First-principles data

We ran r2SCAN+D3(BJ) on trigonal Ga₅Al₃Se₈ (P3m1) (+2% (0001) biaxial strain, out-of-plane dimension fixed) and found that its average nearest-neighbor distance is 2.470 Å, its shortest Al–neighbor distance in the first coordination shell is 2.462 Å and its distance from aluminum to the furthest atom in its first coordination sphere is 2.487 Å.
When ZnSn2CdO4 (Cm) (on the lattice of ZnSn2GeO4) is calculated with DFT (PBE), the average nearest-neighbor distance is 2.155 Å and the average distance from the Cd site to its 2 nearest neighbors is 2.261 Å.
When rhombohedral Bi (R-3m) (+4.5% shear strain between [1-100] and [0001]) is calculated with DFT-LDA, the average nearest-neighbor distance is 3.025 Å, the shortest Bi–neighbor distance in the first coordination shell is 3.025 Å and the distance from bismuth to the furthest atom in its first coordination sphere is 3.578 Å.
We ran DFT (PBEsol) on a nanosheet of As₂S₃ and found that its average nearest-neighbor distance is 2.264 Å, its z_max − z_min of the atomic positions is 4.889 Å, its unit cell dimension a is 5.318 Å, its unit cell dimension b is 8.124 Å and its average distance from the S site to its 2 nearest neighbors is 2.281 Å.